Crystal; Space group; System; Functional; Result; experiment
YScGa6N8; C2/m; -; DFT (r2SCAN); "density 6.561 g/cm³; mean distance to the nearest neighbour 2.050 Å; lattice constant a 9.478 Å; lattice constant b 4.493 Å; lattice constant c 8.943 Å; β of the conventional cell 118.0 °"; -
simple cubic elemental silicon; -; -; DFT (PBE); "density 2.870 g/cm³; mean distance to the nearest neighbour 2.533 Å; lattice constant a 2.533 Å; mean distance from the Si site to its 6 nearest neighbours 2.533 Å"; Si (cubic, Fd-3m): density 2.328 g/cm³ (300 K)
HfTiW2Mo2; Imm2; -; DFT (PBEsol); "density 12.64 g/cm³; mean distance to the nearest neighbour 2.774 Å; lattice constant a 5.232 Å; lattice constant b 5.299 Å; lattice constant c 7.447 Å; mean distance from the Ti site to its 16 nearest neighbours 3.121 Å"; -
GaAlN2; Cm; Cm order with 44% unlike pairs; DFT (PBE); "density 4.626 g/cm³; mean distance to the nearest neighbour 1.922 Å; lattice constant a 11.65 Å; lattice constant b 3.173 Å; lattice constant c 7.522 Å; β of the conventional cell 105.0 °"; -
zirconium nitride fluoride (ZrNF); F-43m; -0.5% uniaxial strain along [001]; DFT (PBEsol); "density 6.048 g/cm³; mean distance to the nearest neighbour 2.229 Å; shortest distance from F to its first shell of neighbours 2.229 Å; longest distance from F to its first shell of neighbours 2.229 Å; mean transverse strain 0.096 %"; -
In3GaP4; Cmmm; -; DFT (PBEsol); "density 5.761 g/cm³; mean distance to the nearest neighbour 2.644 Å; lattice constant a 7.617 Å; lattice constant b 10.75 Å; lattice constant c 3.788 Å; mean distance from the P site to its 6 nearest neighbours 2.688 Å"; -
Ba2CaWS6; I4/m; -; DFT (PBEsol); "density 4.747 g/cm³; mean distance to the nearest neighbour 2.551 Å; lattice constant a 6.868 Å; lattice constant c 10.25 Å; mean distance from the S site to its first shell of neighbours 2.371 Å"; -
VMoN2; R-3m; -; DFT (PBEsol); "density 7.908 g/cm³; mean distance to the nearest neighbour 2.069 Å; lattice constant a 2.918 Å; lattice constant c 14.94 Å; mean distance from the V site to its 6 nearest neighbours 2.041 Å"; -
Al7As2Sb5; R3m; -; DFT (PBE); "density 3.971 g/cm³; mean distance to the nearest neighbour 2.603 Å; lattice constant a 4.309 Å; lattice constant c 73.91 Å; mean distance from the Al site to its 4 nearest neighbours 2.640 Å"; -
TaV3O8; Cmmm; -; DFT (PBE); "density 6.065 g/cm³; mean distance to the nearest neighbour 1.954 Å; lattice constant a 6.548 Å; lattice constant b 6.584 Å; lattice constant c 5.865 Å; mean distance from the Ta site to its 6 nearest neighbours 2.001 Å"; -
Y2GeTiO6; R32; -; DFT (PBEsol); "density 4.697 g/cm³; mean distance to the nearest neighbour 1.984 Å; lattice constant a 5.704 Å; lattice constant c 14.85 Å; mean distance from the Ge site to its 3 nearest neighbours 2.079 Å"; -
Fe2Co3Pt7Cu2; P4mm; -; DFT (PBEsol); "density 16.05 g/cm³; mean distance to the nearest neighbour 2.619 Å; lattice constant a 2.690 Å; lattice constant c 25.48 Å; mean distance from the Cu site to its 12 nearest neighbours 2.663 Å"; -